Simulation summary

Crystal, System, Method, Remark, Result
the gas-phase dissociative ionization e⁻ + BF3(NCMe) → BF2(NCMe)⁺ + F + 2 e⁻, NCMe: acetonitrile, B2GP-PLYP-D3(BJ)//ωB97X-D3(BJ), not checked against measurements, thermochemical threshold energy at 0 K 12.26 eV
unsupported 6-cation-layer ZrO2 (110) slab cleaved from the tetragonal P42/nmc phase, "indexed on a 3.6 × 3.6 × 5.2 Å cell, at +3% biaxial strain, bare, held to its symmetry", one-shot HSE06 on r2SCAN+rVV10 orbitals and geometries, this method missed its lab check; keeps its phase only while its symmetry is held; the k-mesh can miss a band edge, "ionisation energy (from the bulk band edge, mean of both faces) 8.55 eV"
gas-phase ion-pair formation e⁻ + P(iPr)Cl2 → PCl2⁻ + iPr⁺ + e⁻, -, B2GP-PLYP-D3(BJ)//ωB97X-D3(BJ), not checked against measurements, thermochemical threshold energy at 0 K 8.56 eV
layered hexagonal polymorph of ZnO with its layers kept planar, clamped to the wurtzite phase's (0001) plane at -1% biaxial strain, r2SCAN+rVV10, not checked against measurements, energy relative to the wurtzite film 313.3 meV per formula unit
Hf0.5Zr0.5O2 in the polar orthorhombic Pca2_1 structure with Ca replacing 3.12% of the cations and O vacancies on 1.56% (compensating) and 1.56% (uncompensated) of the O sites, "stress-free, one quasi-random Zr16Hf15CaO62 cell", r2SCAN, not checked against measurements, lattice constant a 5.250 Å; lattice constant b 5.060 Å; lattice constant c 5.096 Å
amorphous Ga-Zn oxide (Ga:Zn = 1:2), "H atom (neighbours Zn at 1.66 Å (which has 3 O), Zn at 1.70 Å (3 O); nearest O at 2.62 and 2.67 Å) at an O vacancy holding one H (charge 0; as H on metal; the missing O was bonded to 4 Zn; nearest metals Zn at 1.7 Å, Zn at 2.0 Å, Zn at 2.3 Å, Zn at 2.7 Å and Zn at 3.2 Å)", LAK on r2SCAN geometries, a learned potential made the glass; it may ionize in a larger cell; this form is never the stable one in HSE06, net s spin on the atom (in its PAW sphere) 0.001 electrons
free-standing (001) slab of polar orthorhombic (Pca21) HfO2 with 6 cation layers, "polar axis c, 1×2 cell, with 2 × (OH⁻ added on the positive face and H⁺ added on the negative face), doped with 2 Lu for Hf and 1 O vacancy per 52 Å² cell, dopants in the outermost cation layer at the polarization's positive face", PBEsol on r2SCAN+rVV10 geometries, not checked against measurements; includes a lasting rearrangement of the host; sensitive to the arrangement of H, change on doping in the vacuum-level step (polarization's positive face minus polarization's negative face) -0.11 eV
nonpolar orthorhombic Pbcn HfO2 co-doped with 6.25 cat.% Al and 3.12 cat.% Si and charge-compensated by vacancies on 1.56% of the oxygen sites, "stress-free, one quasi-random Hf29Al2SiO63 cell", r2SCAN+rVV10, not checked against measurements, energy relative to the polar Pca21 phase 49.7 meV per formula unit